DFT results

crystal, space group, method, crystallographic density Dx [g/cm³], mean nearest-neighbor separation [Å], lattice parameter a [Å], b-axis length [Å], cell length c [Å], lattice angle β of the conventional cell [°]
Al3As2In3P4, Cm, DFT-PBE, 3.960, 2.442, 13.60, 4.105, 11.61, 115.2